First-principles data

Within CCSD(T)//ωB97X-D3(BJ), the gas-phase dissociative ionization e⁻ + SiMe2(OH) → SiMe2⁺ + OH + 2 e⁻ (remark: not checked against measurements) is found to have a thermochemical onset at 0 K of 12.13 eV. the gas-phase reaction e + CF₃CH₂CF₃ → CF₃CH₂⁺ + CF₃⁻ + e (ion-pair formation, rearranged cation) (parent molecule: 1,1,1,3,3,3-hexafluoropropane) was studied in ωB97M-V//ωB97X-D3(BJ) (remark: not checked against measurements), where its thermochemical onset at 0 K equals 11.27 eV. Within ωB97M-V//ωB97X-D3(BJ), O-atom loss on electron ionization of gaseous PtO(OH)₂ (products: Pt(OH)₂⁺ + O + 2 e⁻) (remark: not checked against measurements; a ground state's spin is unsure) is found to have a thermochemical onset at 0 K of 12.45 eV. the gas-phase ion-pair formation e⁻ + InH2(OH) → InH(OH)⁺ + H⁻ + e⁻ was studied in ωB97M-V//ωB97X-D3(BJ) (remark: not checked against measurements), where its thermochemical onset at 0 K equals 9.29 eV. Within PBE0-D3(BJ)//ωB97X-D3(BJ), the gas-phase dissociative electron attachment e⁻ + Mo(MeCp)2 → Mo(MeCp) + MeCp⁻ (remark: not checked against measurements) is found to have a thermochemical onset at 0 K of 3.81 eV. Within PBE0-D3(BJ)//ωB97X-D3(BJ), the gas-phase dissociative ionization e⁻ + SiH(NMe2) → Si(NMe2) + H⁺ + 2 e⁻ (remark: not checked against measurements) is found to have a thermochemical onset at 0 K of 16.69 eV. Within ωB97M-V//ωB97X-D3(BJ), the gas-phase dissociative electron attachment e⁻ + Ir(CNMe) → Ir + CNMe⁻ (as loosely held pieces) (CNMe: methyl isocyanide) (remark: not checked against measurements) is found to have a thermochemical onset at 0 K of 2.75 eV. the gas-phase ion-pair process e⁻ + Mg(SiH₃)Cl → MgCl⁺ + SiH₃⁻ + e⁻ was studied in B2GP-PLYP-D3(BJ)//ωB97X-D3(BJ) (remark: not checked against measurements), where its thermochemical onset at 0 K equals 8.98 eV. the gas-phase dissociative ionization e⁻ + CF3COMe → CF3C(O)CH2 + H⁺ + 2 e⁻ (parent molecule: 1,1,1-trifluoroacetone) was studied in r2SCAN-D4//ωB97X-D3(BJ), where its thermochemical onset at 0 K equals 17.44 eV. Within PBE0-D3(BJ)//ωB97X-D3(BJ), the appearance of O⁺ from gaseous IrO₄ under electron impact (co-products: IrO₃ + 2 e⁻) (remark: not checked against measurements; the double hybrid and the other functionals disagree) is found to have a thermochemical onset at 0 K of 16.17 eV. the gas-phase dissociative electron attachment e⁻ + C6H6 → Ph + H⁻ (parent molecule: benzene) was studied in B2GP-PLYP-D3(BJ)//ωB97X-D3(BJ) (remark: not checked against measurements), where its thermochemical onset at 0 K equals 4.27 eV. Within PBE0-D3(BJ)//ωB97X-D3(BJ), the dissociative attachment process e + IrOBr₃ → O + IrBr₃⁻ in the gas phase (remark: not checked against measurements; a ground state's spin is unsure) is found to have a thermochemical onset at 0 K of 0.65 eV. Within CCSD(T)//ωB97X-D3(BJ), the appearance of F⁺ from gaseous CF₂Cl under electron impact (co-products: CFCl + 2 e⁻) (remark: not checked against measurements) is found to have a thermochemical onset at 0 K of 21.21 eV. Within CCSD(T)//ωB97X-D3(BJ), H-atom loss on electron ionization of gaseous GaH₃(NH₃) (products: GaH₂(NH₃)⁺ + H + 2 e⁻) (remark: not checked against measurements) is found to have a thermochemical onset at 0 K of 9.15 eV. the gas-phase dissociative electron attachment e⁻ + RuCl(CO)4 → RuCl(CO)3⁻ + CO was studied in r2SCAN-D4//ωB97X-D3(BJ) (remark: not checked against measurements), where its thermochemical onset at 0 K equals -1.70 eV. the gas-phase DEA pathway of Zn(OH)₂ with Zn(OH)⁻ as the ionic fragment and OH as the neutral fragment was studied in PBE0-D3(BJ)//ωB97X-D3(BJ) (remark: not checked against measurements), where its thermochemical onset at 0 K equals 2.57 eV. Within CCSD(T)//ωB97X-D3(BJ), the gas-phase EI fragmentation pathway Mo(CO)₂(PH₃) + e⁻ → [Mo(CO)(PH₃)]⁺ + CO + 2e⁻ (remark: not checked against measurements; a large triples correction) is found to have a thermochemical onset at 0 K of 8.33 eV. Within r2SCAN-D4//ωB97X-D3(BJ), the gas-phase dissociative electron attachment e⁻ + BH2(AsH3) → BH2⁻ + AsH3 (remark: not checked against measurements; a ground state's spin is unsure; the neutral has a lower form) is found to have a thermochemical onset at 0 K of 0.73 eV. the gas-phase dissociative ionization e⁻ + In(CH2tBu)Cl2 → InCl2⁺ + CH2tBu + 2 e⁻ was studied in PBE0-D3(BJ)//ωB97X-D3(BJ) (remark: not checked against measurements), where its thermochemical onset at 0 K equals 10.68 eV. the gas-phase dissociative ionization e⁻ + SnCl2(NHMe2) → SnCl2⁺ + HNMe2 + 2 e⁻ was studied in r2SCAN-D4//ωB97X-D3(BJ) (remark: not checked against measurements), where its thermochemical onset at 0 K equals 11.00 eV. the gas-phase ion-pair formation e⁻ + HfPhCl3 → HfCl3⁺ + Ph⁻ + e⁻ was studied in PBE0-D3(BJ)//ωB97X-D3(BJ) (remark: not checked against measurements), where its thermochemical onset at 0 K equals 10.59 eV. the gas-phase dissociative electron attachment e⁻ + AlCl3(NCMe) → AlCl2(NCMe) + Cl⁻ (NCMe: acetonitrile) was studied in PBE0-D3(BJ)//ωB97X-D3(BJ) (remark: not checked against measurements), where its thermochemical onset at 0 K equals 1.65 eV. Within B2GP-PLYP-D3(BJ)//ωB97X-D3(BJ), the dissociative attachment process e + SiH₂I₂ → H + SiHI₂⁻ in the gas phase (remark: not checked against measurements) is found to have a thermochemical onset at 0 K of 0.88 eV. Within B2GP-PLYP-D3(BJ)//ωB97X-D3(BJ), the gas-phase ion-pair formation e⁻ + ZrCp2Cl2 → ZrCp2Cl⁺ + Cl⁻ + e⁻ (remark: not checked against measurements) is found to have a thermochemical onset at 0 K of 6.99 eV.